DFT results

When the band of the In-O stretch of OH bonded to In (one mode per cell) at the reacting site after the step In-O-H* + HfCl4 → In-O-HfCl3* + HCl (earlier: InMe3 binds at O-H and loses Me as CH4, then H2O replaces the grafted group's Me with OH, releasing CH4 (twice)) on alpha-cristobalite SiO2 (101) surface carrying 4.9 × 10¹⁴ single silanols/cm² (cell covering 1.6 square nanometres) is calculated with GGA-PBEsol (remark: such values missed their lab check in r2SCAN+rVV10; another conformer than in r2SCAN+rVV10; the product may have lower forms), the harmonic frequency ω is 553 1/cm.

We ran PBEsol at r²SCAN's lattice on the oxygen–boron complex (O_C–B_Si) in 4H-SiC (4H polytype, charge +1, Cs symmetry, local vibrational mode: the highest of 2, mostly of atoms other than the defect's B and O, in a phonon gap) (remark: its lab check passed, but had no case like this) and found that its harmonic frequency ω is 691 1/cm.

When the band of the Hf-O stretch of O bonded to two Hf (one mode per cell) at the reacting site after the step O-H* + O-HfCl3* → (O)2HfCl2* + HCl (earlier: HfCl4 binds at O-H and loses Cl as HCl) on hydroxylated m-HfO2(-111) with 2.3 terminal and 2.3 bridging OH groups per nm² (cell covering 1.3 square nanometres) is calculated with GGA-PBEsol (remark: such values missed their lab check in r2SCAN+rVV10; the product may have lower forms; less sure, as it couples to atoms that were held), the harmonic frequency ω is 435 1/cm.

When the band of the rock of CH3 bonded to C (mixed with the Hf-N stretch of N bonded to two C and Hf; rock of CH2 bonded to C and N; the lower in wavenumber of 2 such; one mode per cell) at the reacting site after the step Si-H* + Hf(NEt2)4 → Si-Hf(NEt2)3* + HNEt2 on H–Si(100)(2×1) with one Si–H bond per dimer atom (cell covering 1.2 square nanometres) is calculated with r²SCAN+rVV10 (remark: the product may have lower forms), the harmonic frequency ω is 596 1/cm and the ν̃_harm with H replaced by ²H is 508 1/cm.

When the band of the symmetric Si-O stretch of O bonded to Ga and Si (mixed with the Ga-O stretch of O bonded to Ga and Si; one mode per cell) at the reacting site after the step O-H* + O-SiH2(NHtBu)* → (O)2SiH2* + tBuNH2 (earlier: SiH2(NHtBu)2 binds at O-H and loses NHtBu as tBuNH2) on amorphous InGaZnO4 with 6.9 OH per nm² (1.2 nm² cell) is calculated with r²SCAN+rVV10 (remark: such values missed their lab check in r2SCAN+rVV10; one small patch, and a learned potential made the glass; the product may have lower forms), the harmonic frequency ω is 957 1/cm and the ν̃_harm with H replaced by ²H is 955 1/cm.

When the oxygen–sulfur complex (O_i–S_Ge) in diamond-cubic Ge (at the measured lattice, charge +2, Cs symmetry, local vibrational mode: the 2nd highest of 3) is calculated with HSE, the harmonic mode frequency ω (64-site supercell, Brillouin zone sampled at one point) is 443 1/cm.

We ran GGA-PBEsol on the band of the antisymmetric Si-N stretch of NH bonded to two Si (one mode per cell) at the reacting site before the step Mo(CO)6 → Mo(CO)5* + CO on β-Si3N4(0001) surface terminated with 6.0 NH2 and 6.0 NH per nm² (cell covering 1.5 square nanometres) (remark: such values missed their lab check in r2SCAN+rVV10; less sure, as it couples to atoms that were held) and found that its harmonic frequency ω is 931 1/cm.

When the nitrogen–hafnium complex (N_O–Hf_La) in hexagonal La2O3 [P-3m1] (charge 0, at a 4-fold site of O, C3v symmetry, local vibrational mode: the 2nd highest of 3, mainly a stretch of Hf-N) is calculated with r²SCAN (remark: its lab check passed, but had no case like this), the harmonic frequency ω is 591 1/cm and the harmonic vibrational frequency with the defect's ¹⁴N replaced by ¹⁵N is 588 1/cm.

We ran GGA-PBEsol on the band of the umbrella of CH3 bonded to Si (3 modes per cell) at the reacting site before the step O-SiMe3* + TiCl4 → O-TiCl3* + SiMe3Cl (earlier: SiMe3(NMe2) binds at O-H and loses NMe2 as HNMe2) on (0001)-oriented α-Al2O3 with a hydroxylated surface (15.3 bridging OH sites/nm²) (cell covering 1.4 square nanometres) (remark: such values missed their lab check in r2SCAN+rVV10) and found that its intensity-weighted band centre (harmonic) is 1187 1/cm.